[DFT-PBEsol] AlGaS6Sc2 (R3, no. 146) (remark: without LO-TO splitting): maximum zone-center phonon frequency (no LO-TO splitting) = 355 cm-1
[DFT-PBE] Au2Mn (I4/mmm, no. 139) (remark: without LO-TO splitting): maximum zone-center phonon frequency (no LO-TO splitting) = 174 cm-1
[PET-OMat-S (machine-learned potential)] AgPdPt4Sn2 (R3m, no. 160) (remark: without LO-TO splitting): maximum zone-center phonon frequency (no LO-TO splitting) = 156 cm-1
[PBE+D3(BJ)] Ga2TeSe (P-6m2), +0.8% uniaxial strain along [1-100] (remark: without LO-TO splitting): maximum zone-center phonon frequency (no LO-TO splitting) = 293 cm-1
[PET-OMat-S (machine-learned potential)] BiSbSe2Te, freestanding sheet, in-plane εxx = εyy = +2% (remark: without LO-TO splitting): maximum zone-center phonon frequency (no LO-TO splitting) = 165 cm-1
[Tersoff (force field)] Ge3Si5 (P-43m, no. 215), under an applied pressure of 1.5 GPa (remark: without LO-TO splitting): maximum zone-center phonon frequency (no LO-TO splitting) = 508 cm-1
[MACE-MPA-0+D3(BJ) (machine-learned potential)] CsAu3Se2 (P-3m1) (remark: doubtful: it relaxed to a cell whose proportions differ from the given one's by over 8%; without LO-TO splitting): maximum zone-center phonon frequency (no LO-TO splitting) = 234 cm-1
[DFT-PBEsol] CsCl-type RuSi (Pm-3m) (remark: without LO-TO splitting): maximum zone-center phonon frequency (no LO-TO splitting) = 240 cm-1
[PBE+D3(BJ)] Li3AgAuBr5 (Imm2) (remark: without LO-TO splitting): maximum zone-center phonon frequency (no LO-TO splitting) = 277 cm-1
[DFT (LDA)] GeSe (germanium selenide), freestanding sheet (remark: without LO-TO splitting): maximum zone-center phonon frequency (no LO-TO splitting) = 238 cm-1
[DFT-r2SCAN] WAl (P-6m2) (remark: without LO-TO splitting): maximum zone-center phonon frequency (no LO-TO splitting) = 380 cm-1
[PET-OMat-S (machine-learned potential)] ZnAl2 (P-3m1) (remark: without LO-TO splitting): maximum zone-center phonon frequency (no LO-TO splitting) = 283 cm-1
[PET-OMat-S (machine-learned potential)] rock-salt scandium arsenide, under biaxial strain of +2% in the (001) plane, other dimensions fixed (remark: without LO-TO splitting): maximum zone-center phonon frequency (no LO-TO splitting) = 218 cm-1
[MACE-MPA-0 (machine-learned potential)] MoMnB2 (I41md) (remark: without LO-TO splitting): maximum zone-center phonon frequency (no LO-TO splitting) = 740 cm-1
[GFN1-xTB (tight binding)] zinc-blende GeSn, under an applied pressure of 2 GPa (remark: without LO-TO splitting): maximum zone-center phonon frequency (no LO-TO splitting) = 240 cm-1
[DFT-PBEsol] AlGa2N3 (P63mc, no. 186), strained +3.38% in shear between [0001] and [11-20] (remark: without LO-TO splitting): maximum zone-center phonon frequency (no LO-TO splitting) = 801 cm-1